DFT results

1. YZnGaO4 [C2/c]: r2SCAN meta-GGA ΔE_f -2.59 eV/atom
2. Sr8Ti5Tc3O24 [Pmmm]: r2SCAN+U ΔE_f -3.10 eV/atom
3. ScHf2N [P2/m]: r2SCAN meta-GGA ΔE_f -1.09 eV/atom
4. CrSCl [I41/a]: r2SCAN+rVV10 ΔE_f -1.28 eV/atom
5. ScTa6Ge [Cmcm]: r2SCAN meta-GGA ΔE_f -0.22 eV/atom
6. RuO(NO3)2 [Immm]: r2SCAN+rVV10 ΔE_f -0.50 eV/atom
7. CaZn2CoTe4 [R-3m]: r2SCAN meta-GGA ΔE_f -0.56 eV/atom
8. CaMnTiN3 [Imm2]: r2SCAN meta-GGA ΔE_f -1.28 eV/atom
9. Ag2TaSbO6 [P21]: r2SCAN+rVV10 ΔE_f -1.71 eV/atom
10. LiCrS2 [P63mc]: r2SCAN meta-GGA ΔE_f -1.29 eV/atom
11. Nb2VO5 [P-1]: r2SCAN+U ΔE_f -2.65 eV/atom
12. TaPt2 [Cmcm]: r2SCAN meta-GGA ΔE_f -0.68 eV/atom
13. Al3Si [Pmma]: r2SCAN meta-GGA ΔE_f 0.06 eV/atom
14. Ta4Si [P-1]: r2SCAN meta-GGA ΔE_f -0.27 eV/atom
15. Cu2ZrO4 [P-1]: r2SCAN meta-GGA ΔE_f -1.98 eV/atom
16. Ti2VCoZnSi [Pmmn]: r2SCAN meta-GGA ΔE_f -0.44 eV/atom
17. CrNbO5 [P21/m]: r2SCAN+U+rVV10 ΔE_f -2.29 eV/atom
18. La2NbAg [P4/nmm]: r2SCAN meta-GGA ΔE_f -0.02 eV/atom
19. Ca3O2 [P4/nmm]: r2SCAN meta-GGA ΔE_f -2.54 eV/atom
20. LaV3O6 [C2/m]: HSE06 hybrid DFT ΔE_f -2.97 eV/atom
21. SrCrTiO6 [P-1]: r2SCAN meta-GGA ΔE_f -2.71 eV/atom
22. Cd4BeO5 [Pca21]: r2SCAN meta-GGA ΔE_f -1.57 eV/atom
23. Co3Ni3Cu [P4/nmm]: r2SCAN meta-GGA ΔE_f 0.01 eV/atom
24. Nb3N4 [Pbcn]: r2SCAN meta-GGA ΔE_f -1.16 eV/atom
25. GeV3OS4 [Amm2]: r2SCAN+rVV10 ΔE_f -1.11 eV/atom
26. Mg6Ti8N9 [P-3m1]: r2SCAN meta-GGA ΔE_f -1.43 eV/atom
27. YAl3Se6 [P1]: r2SCAN+rVV10 ΔE_f -1.22 eV/atom
28. Sr2SnWO6 [P1]: r2SCAN meta-GGA ΔE_f -2.55 eV/atom
29. TcAu2Tl5 [P4/nmm]: r2SCAN meta-GGA ΔE_f 0.04 eV/atom
30. copper monoxide [P3121]: r2SCAN+U ΔE_f -0.73 eV/atom [measured: CuO (monoclinic, C2/c): formation enthalpy -155.2 kJ/mol, or -0.8043 eV/atom (298 K)]
31. InIrS3 [C2/m], treated as non-magnetic: r2SCAN+rVV10 ΔE_f -0.55 eV/atom
32. KNaRu2O6 [P4/mmm]: r2SCAN meta-GGA ΔE_f -1.34 eV/atom